Calculated properties

formula	symmetry	theory	electron band mass [mₑ]
CsZnCrTe3	P21/m	r2SCAN+rVV10	0.61
ScSbSe3	P21/m, #11	r2SCAN+rVV10	0.81
BaTiOF4	Pbcm	DFT (r2SCAN)	5.60
LiCuMn2O6	Cm, #8	r2SCAN+U	1.80
Mg3In2S6	R3, #146	r2SCAN+rVV10	0.29
C2H2F3KO4S	P21/c	r2SCAN+rVV10	0.84
Li8N2Po	I41md, #109	DFT (r2SCAN)	0.28
PaO2I	Cmcm, #63	r2SCAN+rVV10	16.00
RaGdCuO2(BO3)	P4bm	DFT (r2SCAN)	1.00
barium gallate	C2, #5	DFT (r2SCAN)	0.42
Rb3MnSc3S8	R-3m, #166	r2SCAN+rVV10	1.20
ordered InI0.2Cl0.8	C2/m, #12	r2SCAN+rVV10	0.36
Na5Zr2F13	C2/m, #12	DFT (r2SCAN)	5.50
Nd(NH2SO3)3·2H2O	P-1, #2	r2SCAN+rVV10	2.60
Pb4Y3BiO14	R-3m	DFT (r2SCAN)	0.59
BaSr4Ti5O15	P4/mmm, #123	DFT (r2SCAN)	0.72
Tc3Se4I	P21/c, #14	r2SCAN+rVV10	1.70
C12H9Cl3N2Sn	P-1, #2	r2SCAN+rVV10	13.00
Cs6K3AlSb4	P63/mmc, #194	r2SCAN+rVV10	0.42
Mn-cordierite (Mn2Al4Si5O18)	-	r2SCAN+U	0.57
HfSeS	P3m1, #156	r2SCAN+rVV10	0.60
RbTlFe2I8	C2/m, #12	r2SCAN+U+rVV10	11.00
KCuAuBr6	P1, #1	r2SCAN+rVV10	5.30
MnGaPa2O8	C2/m, #12	DFT (r2SCAN)	2.40
La3YN4	P2/c, #13	DFT (r2SCAN)	0.36
Sr2SbI	R-3m, #166	r2SCAN+rVV10	0.39
C16H13BrN4O4S	P-1, #2	r2SCAN+rVV10	16.00
K2Mg(CO3)2·4H2O	P21/c	r2SCAN+rVV10	0.59
NaSb	P21/c, #14	r2SCAN+rVV10	0.38
Sr5W2N7	P-1, #2	DFT (r2SCAN)	1.70
Ta2O5	C2/m	DFT (r2SCAN)	0.82
InNb4Te4Se4	R3m, #160	r2SCAN+rVV10	5.60